Li5InO4 in P2/m was studied in r2SCAN meta-GGA, where its ΔH_f equals -2.0 eV/atom.